Simulation summary

HSE06 on r2SCAN geometries run on underdense amorphous InGaZnO4 of density 5.53 g/cm³, O atom (bonded to 1 Ga and 2 Zn; 2.73 Å from the defect) at an O vacancy holding two H (charge 0; as two H on metals; the missing O was bonded to 1 Ga and 2 Zn; nearest metals Zn at 1.7 Å, Ga at 2.2 Å, Zn at 2.6 Å, Zn at 3.3 Å and Ga at 3.7 Å) (remark: such values missed their lab check; a learned potential made the glass; includes a lasting rearrangement of the glass) finished: ¹⁷O quadrupole coupling constant (C_Q) = 4.81 MHz